Al₃As₇Ga₂In₂ in Cm, point defect Sb_As (site 3 of 4), 1-in-14 replacement by WC (remark: doubtful: it includes the strain energy of another functional's geometry) → substitution energy 0.67 eV
wurtzite-stannite CdCu₂Se₄Si, point defect Ta_Cd, 1-in-4 replacement by HSE06 → substitution energy 3.02 eV
ordered PtS₀.₇₅Se₀.₇₅Te₀.₅ in P1, point defect Ga_Pt (next to 5 S and 1 Se), 1-in-8 replacement by rVV10 → substitution energy -0.59 eV
C₃HfNbTa in P4mm, point defect W_Ta (site 2 of 2), 1-in-8 replacement by PBEsol → substitution energy 1.68 eV
MgTe₃Zn₂ in P2₁, point defect Au_Zn (site 1 of 2), 1-in-8 replacement by HSE06 (remark: doubtful: it includes the strain energy of another functional's geometry) → substitution energy 1.90 eV
IrTa in Pmma, point defect Cu_Ir (site 1 of 2), 1-in-12 replacement by r2SCAN → substitution energy 1.53 eV
rhombohedral yttrium oxychloride, point defect Br_Cl, 1-in-8 replacement by HSE06+D3(BJ) (remark: doubtful: it includes the strain energy of another functional's geometry) → substitution energy 0.39 eV
NbRhNi4 in F-43m, Fe substituting for Rh, 1 in 4 by PET-OMat-S (machine-learned potential) → substitution energy 0.49 eV
Hf2GeSb in P63/mmc, Sn substituting for Ge, 1 in 8 by PET-OMAD-S (machine-learned potential) → substitution energy 1.30 eV
LaNi₆Si₄ in P6̄m2, point defect Ga_Si (9-fold site), 1-in-12 replacement by PBEsol → substitution energy 0.87 eV
Co₂Hf₅Pt in Fmmm, point defect Au_Pt, 1-in-4 replacement by r2SCAN+SOC (remark: doubtful: it includes the strain energy of another functional's geometry) → substitution energy 1.28 eV
ordered TaAs₁.₅P₀.₅ in C2/m, point defect Pb_As (8-fold site), 1-in-18 replacement by r2SCAN+SOC (remark: doubtful: it includes the strain energy of another functional's geometry) → substitution energy 2.33 eV